Calculated properties

compound  symmetry  functional  remark  result  experiment
BiCuInSe4  R-3m  r²SCAN+rVV10  -  ρ 6.49 g/cm3; atomisation energy per atom 3.33 eV atom⁻¹; electronic DOS g(E_F) 0.219 per eV per atom  -
CoCu6Pd  Fm-3m  r2SCAN meta-GGA  -  net magnetic moment μ 0.0 μ_B/atom  -
germanium  P21  HSE06 hybrid DFT  -  calculated E_gap 0.3 eV  -
Mn2S5Sc2  Cm  r²SCAN+rVV10  -  max. atomic moment 4.22 Bohr magnetons; spontaneous magnetization 0.00 T; energy by which FM order is favored over the best competing order -148 meV per magnetic atom  -
Nd2O6TiV (101)  C2/c  r2SCAN meta-GGA  perhaps lowered by a distortion  surface formation energy 1.3 J/m^2  -
MnAl3  Pm-3m  r2SCAN meta-GGA  -  magnetisation μ₀M with spins free to rotate 0.41 T; stabilization energy of the lowest collinear or noncollinear state relative to the ferromagnet 90 meV per magnetic atom  -
AlO6SnTa  P42nm  r²SCAN+rVV10  -  calculated E_gap 2.8 eV  -
zinc-blende lithium fluoride  F-43m  HSE06 hybrid DFT  -  calculated E_gap 10.2 eV  LiF (rock salt, Fm-3m): band gap = 13.7 eV (mostly low-temperature values)
MoOTa  P21  r2SCAN meta-GGA  -  ρ 11.29 g/cm3; decomposition energy ΔE_d (compound minus competing phases) 109 meV per atom; atomisation energy per atom 6.91 eV atom⁻¹; electronic DOS g(E_F) 0.37 per eV per atom  -
Mn2NbSi  Fm-3m  r²SCAN+rVV10  -  ΔE_f -0.3 eV atom⁻¹  -
Ba4CuN3  P2/c  r2SCAN meta-GGA  -  ΔE_f -0.4 eV atom⁻¹  -
Ga2MoO6  P21/c  r²SCAN+rVV10  -  ΔE_f -2.1 eV atom⁻¹  -
copper(II) molybdate  Cmcm  r²SCAN+U+rVV10  -  max. atomic moment 0.70 Bohr magnetons; spontaneous magnetization 0.00 T; energy by which FM order is favored over the best competing order -4 meV per magnetic atom  -
U2TiC2  C2/m  r2SCAN meta-GGA  the magnetic order is undecided  max. atomic moment 0.48 Bohr magnetons; spontaneous magnetization 0.00 T; absolute spin polarisation at the Fermi level 0.00 %; energy by which FM order is favored over the best competing order -2 meV per magnetic atom  -
Co2IrO4  C2/m  r²SCAN+U  -  net magnetic moment μ 0.1 μ_B/atom  -
CaHg2O3  C2/m  r2SCAN meta-GGA  -  ρ 7.81 g/cm3; decomposition energy ΔE_d (compound minus competing phases) 33 meV per atom; atomisation energy per atom 3.30 eV atom⁻¹  -
CrCuGaO4  C2/c  r²SCAN+U  -  bulk modulus B_0 187 GPa  -
AgSc2O2(PO4)  C2/c  r²SCAN+rVV10  -  atomic volume 12 Å³ per atom  -
Ca3MoO5  Pnma  r2SCAN meta-GGA  -  ρ 4.03 g/cm3; decomposition energy ΔE_d (compound minus competing phases) 101 meV per atom; atomisation energy per atom 5.70 eV atom⁻¹; electronic DOS g(E_F) 0.04 per eV per atom  -
AlGe2Ni  Cmce  r2SCAN meta-GGA  -  ρ 6.31 g/cm3; decomposition energy ΔE_d (compound minus competing phases) 205 meV per atom; atomisation energy per atom 4.13 eV atom⁻¹; electronic DOS g(E_F) 0.29 per eV per atom  -
Co4FeTh  P-6m2  r2SCAN meta-GGA  -  atomic volume 14 Å³ per atom  -
CoFe3In4O12  P63/mmc  r²SCAN+U  the magnetic order is undecided  net magnetic moment μ 0.0 μ_B/atom  -
K6Ag6BrF23  Cm  HSE06 hybrid DFT  -  calculated E_gap 2.2 eV  -
Bi2NiO6  P42/mnm  HSE06 hybrid DFT  -  ΔE_f -0.9 eV atom⁻¹  -
La2S6TiW  P4/mcc  r²SCAN+rVV10  -  ΔE_f -1.6 eV atom⁻¹  -
LaP3Y2  P21/m  r²SCAN+rVV10  -  ΔE_f -1.8 eV atom⁻¹  -
CaHfSe6Y2  C2  r2SCAN meta-GGA  -  ΔE_f -2.0 eV atom⁻¹  -
S7Sb4TeTl4  P1  G0W0 with spin-orbit coupling  -  calculated E_gap 0.7 eV  -
Zr2Fe  I4/mcm  r2SCAN meta-GGA  -  ρ 6.94 g/cm3; decomposition energy ΔE_d (compound minus competing phases) 112 meV per atom; atomisation energy per atom 5.34 eV atom⁻¹; electronic DOS g(E_F) 1.25 per eV per atom  -
CdFe2Te4  I-4  HSE06 hybrid DFT  -  max. atomic moment 3.71 Bohr magnetons; spontaneous magnetization 0.00 T  -
B2FeO6Ru  R-3  PBEsol+U  without LO-TO splitting  top zone-centre optical mode 1204 cm⁻¹  -
Cu2FPS4Sn  P212121  r²SCAN+rVV10  -  net magnetic moment μ 0.0 μ_B/atom  -